PBE gives K2LaAlTe4 (C2/m) a θ_D from elastic constants of 185.1 K.

PBE predicts that TaNbAsP (Imm2, no. 44) (+1% biaxial strain in the (100) plane) has a volume per atom of 17.0 Å³ per atom.